Compound, System, Theory, Result
the transition state of the gas-phase oxidative addition Mo(EtCp)2 + Si2H6 → Mo(EtCp)2(SiH3)2, triplet path, ωB97X-D3(BJ), "length of the Si-Si bond being cleaved 2.40 Å; MBO of the breaking Si–Si bond 0.77; d(Mo-Si), shorter forming bond 2.72 Å; Mayer bond index of the shorter forming Mo–Si bond 0.46; Mo···Si distance, longer forming bond 3.13 Å; Mayer bond order for the longer incipient Mo-Si bond 0.23"
second transition state in the aqueous cleavage of the Si-Si bond of SiF3-SiH2CH3 (a cluster model of carbon-doped silicon) by HF2⁻, "3 further explicit waters, etchant at 1 mol/L, associative path; at this point: Si-F forms and H transfer", B3LYP-D4/C-PCM, Si(central)–Si(leaving) bond length 2.352 Å; imaginary-mode frequency νi (magnitude) 191 cm⁻¹; length of the partially formed Si-F bond 2.300 Å; angle θ between the incipient bond and the bond to the leaving group (LG) 79 deg
"third transition state in the aqueous cleavage of the Si-Si bond of SiH2-Si on an edge of a ten-atom cage cut from silicon and capped with H, as on a (100) face (a cluster model of silicon) by HF2⁻ with NH4⁺", "3 further explicit waters, etchant at 1 mol/L, its parts already together, associative path; at this point: H transfer", B3LYP-D4/C-PCM, Si(central)–Si(leaving) bond length 3.705 Å; imaginary-mode frequency νi (magnitude) 1297 cm⁻¹
third transition state in the aqueous cleavage of the Si-Si bond of SiF3-Si(OH)3 (a cluster model of silicon) by HF, "3 further explicit waters, etchant at 1 mol/L, associative path; at this point: H transfer", B3LYP-D4/C-PCM, Si(central)–Si(leaving) bond length 4.268 Å; imaginary-mode frequency νi (magnitude) 527 cm⁻¹
the intermediate in the aqueous cleavage of the Si-Si bond of SiF3-SiH2PH2 (a cluster model of phosphorus-doped silicon) by HF, "3 further explicit waters, etchant at 1 mol/L, associative path; at this point: adduct", B3LYP-D4/C-PCM, Si(central)–Si(leaving) bond length 2.366 Å; new Si–O bond length 2.025 Å; angle of the new bond relative to the bond to the leaving group 178 deg
first intermediate in the aqueous cleavage of the Si-Si bond of SiF3-SiH(SiH3)2 (a cluster model of silicon) by HF, "3 further explicit waters, etchant at 1 mol/L, associative path; at this point: adduct", B3LYP-D4/C-PCM, Si(central)–Si(leaving) bond length 2.341 Å
aqueous Si(OH)3-Si(OH)3, "pre-attack state, target bond denoted by the dash", B3LYP-D4/C-PCM, Si(central)–Si(leaving) bond length 2.336 Å
second transition state in the aqueous cleavage of the Si-Si bond of SiH3-SiH3 (a cluster model of silicon) by HF, "6 further explicit waters, etchant at 1 mol/L, associative path; at this point: Si-Si breaks and 2 H transfers", B3LYP-D4/C-PCM, Si(central)–Si(leaving) bond length 3.389 Å; imaginary-mode frequency νi (magnitude) 620 cm⁻¹